DFT results

Calculations on PbSiAs2 (space group R3m) (+1.5% biaxial strain in the (0001) plane, other dimensions held) with PBE+D3(BJ) yield a lowest optical phonon at the zone centre (negative if imaginary) of 42.97 cm⁻¹. Calculations on tetragonal indium gallium arsenide InGa₂As₃ (space group #119) (-1.2% equibiaxial strain in (001)) with PBE+D3(BJ) yield a lowest optical phonon at the zone centre (negative if imaginary) of 51.70 cm⁻¹. With GGA-PBE, we obtain for rhombohedral Sb (space group #166) (+2% equibiaxial strain in (0001)) a lowest optical phonon at the zone centre (negative if imaginary) of 89.89 cm⁻¹. With GFN1-xTB (tight binding), we obtain for Al8P3As5 (space group Amm2) a lowest optical phonon at the zone centre (negative if imaginary) of 56.18 cm⁻¹. With PET-MAD-S 1.6 (machine-learned potential), we obtain for rhombohedral hafnium platinum sulfide Hf₃PtS₈ (space group #166) a lowest optical phonon at the zone centre (negative if imaginary) of 34.78 cm⁻¹. With SevenNet-l3i5 (machine-learned potential), we obtain for orthorhombic PbRuO₃Se (space group #38) (remark: doubtful: it relaxed to a cell whose proportions differ from the given one's by over 8%) a lowest optical phonon at the zone centre (negative if imaginary) of -60.33 cm⁻¹. Calculations on orthorhombic ordered GaP₀.₅As₀.₅ (space group #31) (+2% equibiaxial strain in (001)) with GGA-PBEsol yield a lowest optical phonon at the zone centre (negative if imaginary) of 74.69 cm⁻¹. With r²SCAN, we obtain for trigonal CdHg₂SeTe₂ (space group #156) a lowest optical phonon at the zone centre (negative if imaginary) of 18.78 cm⁻¹. Calculations on rhombohedral ordered LuIn₀.₅Ga₀.₅O₃ (space group #146) with SevenNet-l3i5 (machine-learned potential) yield a lowest optical phonon at the zone centre (negative if imaginary) of 115.4 cm⁻¹. Calculations on cubic intermetallic Li₃La (space group #221) with GGA-PBE yield a lowest optical phonon at the zone centre (negative if imaginary) of -78.38 cm⁻¹. Calculations on anatase HfO₂ (+0.5% equibiaxial strain in (001)) with GGA-PBEsol yield a lowest optical phonon at the zone centre (negative if imaginary) of 116.8 cm⁻¹. With GGA-PBEsol, we obtain for CSi3O8 (space group Cmmm) a lowest optical phonon at the zone centre (negative if imaginary) of -652.9 cm⁻¹, a mean electronic relative permittivity of 4.259 and a long-wavelength refractive index (mean over directions) of 2.064.